{"compound": "bare TiN (100) substrate", "system": "surface Ti atom (bonded to 5 N, and to Zn of the adsorbate; level with the adsorbate-free surface's top heavy atom; one of 2 alike) beside the adsorbed product of the step ZnEt2 → ZnEt* + Et*, areal coverage of 0.86 per square nanometer", "method": "PBEsol ΔSCF on r²SCAN+rVV10 geometries", "remark": "its lab check passed, but had no case like this; its calibration, in a metal, may not carry over; the product may have lower forms", "Ti 2p3/2 core-level binding energy relative to E_F (calibrated against one experimental peak) [eV]": 454.69}